Computed values

- Li9BiSb2 (No. 71): PET-OMAD-S+D3(BJ) (machine-learned potential) formation enthalpy -0.69 eV atom⁻¹
- Fe2Pt3Ni3 (No. 25): PET-OMat-S (machine-learned potential) formation enthalpy -0.17 eV atom⁻¹
- BAs (P63/mmc), sheet, 1 layer: optB88-vdW (remark: doubtful: it includes the strain energy of another functional's geometry) formation enthalpy 0.49 eV atom⁻¹
- Nb6AsP5 (No. 44): DFT-PBEsol formation enthalpy -1.04 eV atom⁻¹
- ordered W0.5Mo0.5SeTe (No. 8): DFT (LDA) (remark: doubtful: it includes the strain energy of another functional's geometry) formation enthalpy -0.42 eV atom⁻¹
- chalcopyrite MgSiAs2 (I-42d): DFT-PBEsol formation enthalpy -0.29 eV atom⁻¹
- rocksalt hafnium nitride: DFT-PBE formation enthalpy -1.65 eV atom⁻¹; vs lab value: formation enthalpy -368.84 kJ/mol, or -1.9114 eV/atom (298 K)
- ScGaO3 (No. 148): DFT (LDA) (remark: doubtful: it includes the strain energy of another functional's geometry) formation enthalpy -2.92 eV atom⁻¹
- ordered Cd0.25Zn0.75S0.75Se0.25 (No. 160): DFT (LDA) (remark: doubtful: it includes the strain energy of another functional's geometry) formation enthalpy -0.76 eV atom⁻¹
- defect chalcopyrite zinc indium selenide: DFT-PBEsol (remark: doubtful: it includes the strain energy of another functional's geometry) formation enthalpy -0.55 eV atom⁻¹
- 1T-titanium diselenide, 2D sheet, 1 layer: DFT (LDA) formation enthalpy -1.09 eV atom⁻¹
- HfVO4 (Pmc21): DFT-r2SCAN (remark: doubtful: it includes the strain energy of another functional's geometry) formation enthalpy -3.11 eV atom⁻¹